First-principles data

Electrons in In4SiS4 (space group Cc) was studied in HSE06 + SOC, where its 300 K Seebeck coefficient when doped to 1e+18 carriers per cubic centimeter equals -572 uV/K, its 300 K Seebeck coefficient when doped to 1e+19 carriers per cubic centimeter equals -376 uV/K, its 300 K Seebeck coefficient when doped to 1e+20 carriers per cubic centimeter equals -196 uV/K and its 300 K Seebeck coefficient when doped to 1e+21 carriers per cubic centimeter equals -48 uV/K.
Within r2SCAN + SOC, valence-band holes in orthorhombic GaNaO2 (space group Pna21) is found to have a 300 K Seebeck coefficient when doped to 1e+18 carriers per cubic centimeter of 694 uV/K, a 300 K Seebeck coefficient when doped to 1e+19 carriers per cubic centimeter of 496 uV/K, a 300 K Seebeck coefficient when doped to 1e+20 carriers per cubic centimeter of 306 uV/K and a 300 K Seebeck coefficient when doped to 1e+21 carriers per cubic centimeter of 156 uV/K.
Electrons in TaS4 (space group C2/c) was studied in r2SCAN + SOC (remark: The undoped crystal's own electrons and holes change the coefficient by 10 μV/K or more up to 10¹⁸ per cm³ at 600 K and up to 10¹⁹ at 900 K, and the second set's often at heavier doping and lower temperature too. Those values hang on the gap, and on giving electrons and holes the same relaxation time. r2SCAN usually makes a gap too narrow. HSE06 gives these bands a gap of 1.29 eV), where its 300 K Seebeck coefficient when doped to 1e+18 carriers per cubic centimeter equals -519 uV/K, its 300 K Seebeck coefficient when doped to 1e+19 carriers per cubic centimeter equals -324 uV/K, its 300 K Seebeck coefficient when doped to 1e+20 carriers per cubic centimeter equals -149 uV/K and its 300 K Seebeck coefficient when doped to 1e+21 carriers per cubic centimeter equals -53 uV/K.
Within r2SCAN + SOC, valence-band holes in cubic Pd3CdO4 (space group Pm-3n) (remark: The undoped crystal's own electrons and holes change the coefficient by 10 μV/K or more up to 10²⁰ per cm³ at 300 K, up to 10²¹ at 600 K and up to 10²¹ at 900 K, and the second set's often at heavier doping and lower temperature too. Those values, of which some even have their sign reversed, hang on the overlap, and on giving electrons and holes the same relaxation time. r2SCAN can close a real gap) is found to have a 300 K Seebeck coefficient when doped to 1e+18 carriers per cubic centimeter of -11 uV/K, a 300 K Seebeck coefficient when doped to 1e+19 carriers per cubic centimeter of -8 uV/K, a 300 K Seebeck coefficient when doped to 1e+20 carriers per cubic centimeter of 14 uV/K and a 300 K Seebeck coefficient when doped to 1e+21 carriers per cubic centimeter of 74 uV/K.
Within HSE06 + SOC, valence-band holes in rhombohedral AlAuS2 (space group R-3m) is found to have a 300 K Seebeck coefficient when doped to 1e+18 carriers per cubic centimeter of 621 uV/K, a 300 K Seebeck coefficient when doped to 1e+19 carriers per cubic centimeter of 424 uV/K, a 300 K Seebeck coefficient when doped to 1e+20 carriers per cubic centimeter of 233 uV/K and a 300 K Seebeck coefficient when doped to 1e+21 carriers per cubic centimeter of 88 uV/K.
Electron carriers in tetragonal SnBa4F10 (space group I4/m) was studied in HSE06 + SOC, where its 300 K Seebeck coefficient when doped to 1e+18 carriers per cubic centimeter equals -609 uV/K, its 300 K Seebeck coefficient when doped to 1e+19 carriers per cubic centimeter equals -411 uV/K, its 300 K Seebeck coefficient when doped to 1e+20 carriers per cubic centimeter equals -223 uV/K and its 300 K Seebeck coefficient when doped to 1e+21 carriers per cubic centimeter equals -80 uV/K.
Valence-band holes in high-temperature LaBO3 was studied in HSE06 + SOC, where its 300 K Seebeck coefficient when doped to 1e+18 carriers per cubic centimeter equals 569 uV/K, its 300 K Seebeck coefficient when doped to 1e+19 carriers per cubic centimeter equals 372 uV/K, its 300 K Seebeck coefficient when doped to 1e+20 carriers per cubic centimeter equals 184 uV/K and its 300 K Seebeck coefficient when doped to 1e+21 carriers per cubic centimeter equals 54 uV/K.
Within HSE06 + SOC, holes in Sr4Hf3O10 (space group I4/mmm) is found to have a 300 K Seebeck coefficient when doped to 1e+18 carriers per cubic centimeter of 626 uV/K, a 300 K Seebeck coefficient when doped to 1e+19 carriers per cubic centimeter of 430 uV/K, a 300 K Seebeck coefficient when doped to 1e+20 carriers per cubic centimeter of 246 uV/K and a 300 K Seebeck coefficient when doped to 1e+21 carriers per cubic centimeter of 127 uV/K.